Simulation summary

compound & system & theory & remark & initial-state zinc 1s core-electron binding energy minus its mean value in the film without defects [eV] & change in the atom's initial-state Zn 1s binding energy on introducing the defect [eV] \\
\hline
InGaZnO4 (amorphous) & Zn atom (bonded to 4 O; 3.75 Å from the defect) at interstitial H (charge -1; as a hydroxyl; nearest metals Zn at 2.2 Å, Zn at 2.4 Å, In at 2.8 Å, Ga at 2.9 Å and Zn at 3.1 Å) & r2SCAN & not checked against measurements; a learned potential made the glass; metals trap two of the electrons, and in HSE06 such forms are almost never as stable as charge +1; includes a lasting rearrangement of the glass; without the cell's charged background, about 0.2 eV higher per unit of positive charge; with the core hole its sign may differ & -0.02 & 0.01 \\